Simulation summary

Task: estimate the HISS result for N on O's site next to a vacancy of O in monoclinic HfO2 (space group P21/c) (on the O site with 4 Hf neighbours at a mean 2.20 Å and the O site with 3 Hf neighbours at a mean 2.08 Å, net spin 1 μB at charge +2 and 0 μB at charge +1, in a metastable form at charge +2) (remark: one charge is never the lowest (negative U); such values missed their lab check).
Answer: relaxation energy (charge +2, from the geometry of charge +1) 1.29 eV, Huang Rhys factor (charge +2, from the geometry of charge +1) 45, effective phonon energy (charge +2, along the +2/+1 configuration coordinate) 24 meV, relaxation energy (charge +1, from the geometry of charge +2) 1.41 eV, Huang Rhys factor (charge +1, from the geometry of charge +2) 45 and effective phonon energy (charge +1, along the +2/+1 configuration coordinate) 27 meV

Task: estimate the r2SCAN meta-GGA result for the gold-oxygen pair (Au_Si–O_i) in Si (net spin 0 μB at charge +1 and 1 μB at charge 0) (remark: such values missed their lab check).
Answer: relaxation energy (charge +1, from the geometry of charge 0) 0.06 eV, Huang Rhys factor (charge +1, from the geometry of charge 0) 3.4, effective phonon energy (charge +1, along the +1/0 configuration coordinate) 19 meV, relaxation energy (charge 0, from the geometry of charge +1) 0.07 eV, Huang Rhys factor (charge 0, from the geometry of charge +1) 3.6 and effective phonon energy (charge 0, along the +1/0 configuration coordinate) 20 meV

Q: What does HISS give for N on O's site next to a vacancy of O in alpha-Al2O3 (space group R-3c) (net spin 0 μB at charge +1 and 1 μB at charge 0) (remark: such values missed their lab check)?
A: The relaxation energy (charge +1, from the geometry of charge 0) is 1.62 eV, the Huang Rhys factor (charge +1, from the geometry of charge 0) is 27, the effective phonon energy (charge +1, along the +1/0 configuration coordinate) is 53 meV, the relaxation energy (charge 0, from the geometry of charge +1) is 1.61 eV, the Huang Rhys factor (charge 0, from the geometry of charge +1) is 26 and the effective phonon energy (charge 0, along the +1/0 configuration coordinate) is 53 meV.

Task: estimate the DD-r2SCAN result for a vacancy of O in MgO (space group Fm-3m) (net spin 0 μB at charge +2 and 1 μB at charge +1) (remark: such values missed their lab check).
Answer: relaxation energy (charge +2, from the geometry of charge +1) 1.30 eV, Huang Rhys factor (charge +2, from the geometry of charge +1) 20, effective phonon energy (charge +2, along the +2/+1 configuration coordinate) 60 meV, relaxation energy (charge +1, from the geometry of charge +2) 1.33 eV, Huang Rhys factor (charge +1, from the geometry of charge +2) 20 and effective phonon energy (charge +1, along the +2/+1 configuration coordinate) 61 meV

Task: estimate the DD-r2SCAN result for the nitrogen-vacancy pair (NO–VO) in cubic In2O3 (net spin 0 μB at charge +3 and 1 μB at charge +2, in a metastable form at charge +2) (remark: one charge is never the lowest (negative U); the pair isn't bound at some charges; such values missed their lab check).
Answer: relaxation energy (charge +3, from the geometry of charge +2) 0.68 eV, Huang Rhys factor (charge +3, from the geometry of charge +2) 23, effective phonon energy (charge +3, along the +3/+2 configuration coordinate) 23 meV and effective phonon energy (charge +2, along the +3/+2 configuration coordinate) 18 meV

Task: estimate the HISS result for the aluminum-zirconium pair (AlSi–ZrSi) in α-quartz SiO2 (space group P3_221, no. 154) (net spin 2 μB at charge +1 and 1 μB at charge 0, in a metastable form at charge 0) (remark: it has rearranged away from the named sites; the same atoms are lower as another defect; from an extrapolated curve; such values missed their lab check).
Answer: relaxation energy (charge +1, from the geometry of charge 0) 2.86 eV

Q: What does HISS give for an iron atom occupying a hafnium lattice site (FeHf) in ordered Hf0.5Zr0.5O2 (space group Pc, no. 7) (net spin 6 μB at charge 0 and 5 μB at charge -1) (remark: the same atoms are lower as another defect; the spin is unsure; such values missed their lab check)?
A: The relaxation energy (charge 0, from the geometry of charge -1) is 1.41 eV, the Huang Rhys factor (charge 0, from the geometry of charge -1) is 40, the effective phonon energy (charge 0, along the 0/-1 configuration coordinate) is 31 meV, the relaxation energy (charge -1, from the geometry of charge 0) is 1.47 eV, the Huang Rhys factor (charge -1, from the geometry of charge 0) is 40 and the effective phonon energy (charge -1, along the 0/-1 configuration coordinate) is 33 meV.